1. CuPdO2 (space group Pmna): r2SCAN+U, from the elastic constants longitudinal sound speed of a polycrystal 5.62 km/s, shear sound speed of a polycrystal 2.39 km/s, Debye temperature from the elastic constants 338 K